Simulation summary

1. tetragonal MgCdZn₂S₄ [P4̄2m, tetragonal], (001)-plane biaxial strain: +1%: DFT-LDA calculated band gap 2.14 eV
2. orthorhombic TaGe₂ [Fddd, orthorhombic]: HSE06 hybrid DFT calculated band gap 0.00 eV [experiment: TaGe2 (phase not stated): band gap 0 eV (metallic, no gap)]
3. orthorhombic Ba₂Br₅ [Ibam, orthorhombic], (001)-plane biaxial strain: -0.75%: DFT (PBEsol) calculated band gap 0.00 eV
4. spinel ZnGa2O4 [Fd-3m], at 1.5 GPa: revPBE0 calculated band gap 5.18 eV
5. monoclinic AlGa₃TiO₈ [Cm, monoclinic]: optB88-vdW calculated band gap 2.53 eV
6. rhombohedral NaBi₂TaO₆ [R3, rhombohedral], (101̄0)-plane biaxial strain: -3%: HSE06 hybrid DFT calculated band gap 4.04 eV
7. trigonal HfSeTe [P3m1, trigonal], pressurized to 3 GPa: sX-LDA calculated band gap 0.00 eV
8. tetragonal Mg₂CdZn₂S₅ [I4̄m2, tetragonal]: TASK calculated band gap 4.01 eV
9. tetragonal CuIn₃P₂S₂ [P4̄m2, tetragonal]: HSE12s calculated band gap 1.31 eV
10. Cd2BrCl5 [C2]: evGW0@r2SCAN calculated band gap 5.99 eV
11. orthorhombic La₂PtCu [Amm2, orthorhombic], (100)-plane biaxial strain: -3.6%: HSE06 hybrid DFT calculated band gap 0.00 eV
12. triclinic AgAlSnTeS₃ [P1, triclinic]: HSE06 hybrid DFT calculated band gap 2.18 eV